Relaxed structures from a DFT study of a single Al adatom on Al(111) with Ag in a quarter of its top layer

They can include metastable forms and reference structures, such as a clean host or a free molecule. Learned potentials proposed many of the starting structures, and made any amorphous part.

A clean slab (Ag4Al60), relaxed in r2SCAN+rVV10 with the first 32 atoms held:
64
Lattice="11.284 0 0 5.642 9.7722 0 0 0 22.4" pbc="T T F"
Al 1.411 0.814 2
Al 4.232 0.814 2
Al 7.053 0.814 2
Al 9.874 0.814 2
Al 2.821 3.257 2
Al 5.642 3.257 2
Al 8.463 3.257 2
Al 11.284 3.257 2
Al 4.232 5.701 2
Al 7.053 5.701 2
Al 9.874 5.701 2
Al 12.695 5.701 2
Al 5.642 8.144 2
Al 8.463 8.144 2
Al 11.284 8.144 2
Al 14.105 8.144 2
Al 2.821 1.629 4.303
Al 5.642 1.629 4.303
Al 8.463 1.629 4.303
Al 11.284 1.629 4.303
Al 4.232 4.072 4.303
Al 7.053 4.072 4.303
Al 9.874 4.072 4.303
Al 12.695 4.072 4.303
Al 5.642 6.515 4.303
Al 8.463 6.515 4.303
Al 11.284 6.515 4.303
Al 14.105 6.515 4.303
Al 7.053 8.958 4.303
Al 9.874 8.958 4.303
Al 12.695 8.958 4.303
Al 15.515 8.958 4.303
Al -0.001 0 6.579
Al 2.822 0 6.579
Al 5.641 0 6.579
Al 8.464 0 6.579
Al 1.411 2.444 6.579
Al 4.231 2.443 6.575
Al 7.053 2.444 6.579
Al 9.873 2.443 6.575
Al 2.82 4.886 6.579
Al 5.643 4.886 6.579
Al 8.462 4.886 6.579
Al 11.285 4.886 6.579
Al 4.232 7.33 6.579
Al 7.053 7.329 6.575
Al 9.874 7.33 6.579
Al 12.695 7.329 6.575
Al 4.231 0.825 8.895
Al 9.874 0.825 8.895
Al 2.83 3.252 8.895
Al 5.633 3.252 8.895
Al 8.472 3.252 8.895
Al 11.275 3.252 8.895
Al 7.053 5.711 8.895
Al 12.695 5.711 8.895
Al 5.651 8.138 8.895
Al 8.454 8.138 8.895
Al 11.293 8.138 8.895
Al 14.096 8.138 8.895
Ag 1.411 0.814 8.969
Ag 7.053 0.814 8.969
Ag 4.232 5.701 8.969
Ag 9.874 5.701 8.969

A clean slab (Ag4Al60), relaxed in PBEsol with the first 32 atoms held:
64
Lattice="11.3542 0 0 5.6771 9.833 0 0 0 22.5393" pbc="T T F"
Al 1.419 0.819 2.012
Al 4.258 0.819 2.012
Al 7.096 0.819 2.012
Al 9.935 0.819 2.012
Al 2.839 3.278 2.012
Al 5.677 3.278 2.012
Al 8.516 3.278 2.012
Al 11.354 3.278 2.012
Al 4.258 5.736 2.012
Al 7.096 5.736 2.012
Al 9.935 5.736 2.012
Al 12.774 5.736 2.012
Al 5.677 8.194 2.012
Al 8.516 8.194 2.012
Al 11.354 8.194 2.012
Al 14.193 8.194 2.012
Al 2.838 1.639 4.33
Al 5.677 1.639 4.33
Al 8.516 1.639 4.33
Al 11.354 1.639 4.33
Al 4.258 4.097 4.33
Al 7.096 4.097 4.33
Al 9.935 4.097 4.33
Al 12.774 4.097 4.33
Al 5.677 6.555 4.33
Al 8.516 6.555 4.33
Al 11.354 6.555 4.33
Al 14.193 6.555 4.33
Al 7.096 9.014 4.33
Al 9.935 9.014 4.33
Al 12.774 9.014 4.33
Al 15.612 9.014 4.33
Al -0.001 -0.001 6.609
Al 2.84 -0.001 6.609
Al 5.676 -0.001 6.609
Al 8.517 -0.001 6.609
Al 1.419 2.46 6.609
Al 4.258 2.458 6.601
Al 7.096 2.46 6.609
Al 9.935 2.458 6.601
Al 2.837 4.916 6.609
Al 5.678 4.916 6.609
Al 8.514 4.916 6.609
Al 11.355 4.916 6.609
Al 4.258 7.376 6.609
Al 7.096 7.375 6.601
Al 9.935 7.376 6.609
Al 12.774 7.375 6.601
Al 4.258 0.831 8.928
Al 9.935 0.831 8.928
Al 2.849 3.272 8.928
Al 5.667 3.272 8.928
Al 8.526 3.272 8.928
Al 11.344 3.272 8.928
Al 7.096 5.747 8.928
Al 12.774 5.747 8.928
Al 5.687 8.188 8.928
Al 8.506 8.188 8.928
Al 11.364 8.188 8.928
Al 14.183 8.188 8.928
Ag 1.419 0.819 8.95
Ag 7.096 0.819 8.95
Ag 4.258 5.736 8.95
Ag 9.935 5.736 8.95

A clean slab (Ag4Al60), relaxed in RPBE with the first 32 atoms held:
64
Lattice="11.4993 0 0 5.7497 9.9587 0 0 0 22.8274" pbc="T T F"
Al 1.437 0.83 2.038
Al 4.312 0.83 2.038
Al 7.187 0.83 2.038
Al 10.062 0.83 2.038
Al 2.875 3.32 2.038
Al 5.75 3.32 2.038
Al 8.625 3.32 2.038
Al 11.499 3.32 2.038
Al 4.312 5.809 2.038
Al 7.187 5.809 2.038
Al 10.062 5.809 2.038
Al 12.937 5.809 2.038
Al 5.75 8.299 2.038
Al 8.624 8.299 2.038
Al 11.499 8.299 2.038
Al 14.374 8.299 2.038
Al 2.875 1.66 4.385
Al 5.75 1.66 4.385
Al 8.625 1.66 4.385
Al 11.499 1.66 4.385
Al 4.312 4.149 4.385
Al 7.187 4.149 4.385
Al 10.062 4.149 4.385
Al 12.937 4.149 4.385
Al 5.75 6.639 4.385
Al 8.624 6.639 4.385
Al 11.499 6.639 4.385
Al 14.374 6.639 4.385
Al 7.187 9.129 4.385
Al 10.062 9.129 4.385
Al 12.937 9.129 4.385
Al 15.812 9.129 4.385
Al 0.004 0.003 6.69
Al 2.871 0.003 6.69
Al 5.754 0.003 6.69
Al 8.62 0.003 6.69
Al 1.437 2.485 6.69
Al 4.312 2.49 6.69
Al 7.187 2.485 6.69
Al 10.062 2.49 6.69
Al 2.879 4.982 6.69
Al 5.745 4.982 6.69
Al 8.629 4.982 6.69
Al 11.495 4.982 6.69
Al 4.312 7.464 6.69
Al 7.187 7.469 6.69
Al 10.062 7.464 6.69
Al 12.937 7.469 6.69
Al 4.312 0.841 9.037
Al 10.062 0.841 9.037
Al 2.885 3.314 9.037
Al 5.74 3.314 9.037
Al 8.634 3.314 9.037
Al 11.489 3.314 9.037
Al 7.187 5.821 9.037
Al 12.937 5.821 9.037
Al 5.76 8.293 9.037
Al 8.615 8.293 9.037
Al 11.509 8.293 9.037
Al 14.364 8.293 9.037
Ag 1.437 0.83 9.224
Ag 7.187 0.83 9.224
Ag 4.312 5.809 9.224
Ag 10.062 5.809 9.224
